| formula | space group | functional | computed direct gap Eg,dir [eV] |
|---|---|---|---|
| Ca5Te4Se | C2/m, monoclinic | hybrid DFT (HSE06) | 2.912 |